DFT results

Task: estimate the r²SCAN result for NiSi₂(111)/TiN(111) coincidence interface with Si and N terminations respectively, Al on a Si site (solute replacing Si, d = 1.3 Å from the interface plane, solute density 1/0.88 nm⁻², coincidence cell 7:12, twist 10.9°, ε(TiN) = -2.8%, -2.8%) (remark: not checked against measurements; an idealized interface, with no sites tried inside the TiN).
Answer: energy of the segregated solute minus that of the solute on a substitutional site in bulk NiSi₂ 0.28 eV

Task: estimate the r²SCAN result for As substituting for Si at the metastable form of the coincidence interface of Si-terminated NiSi2(111) with O-terminated α-quartz SiO2(0001) (area per solute 0.88 nm², supercell with 7:4 surface cells, rotation angle 19.1°, in-plane strains in SiO₂ of 2.4% and 2.4%) (remark: not checked against measurements; an idealized interface, with no sites tried inside the SiO2; the partner has distorted; the clean interface may be only metastable).
Answer: E_seg,min (from a substitutional site in bulk NiSi₂, negative if bound) -1.33 eV

Task: estimate the r²SCAN result for Co substituting for Si at the Σ5 (210)[001] symmetric tilt grain boundary in fluorite NiSi2 (substituting on the most open Si site, one solute atom per 1.30 nm²) (remark: not checked against measurements).
Answer: energy of the segregated solute minus that of the solute on a substitutional site in bulk NiSi₂ 0.03 eV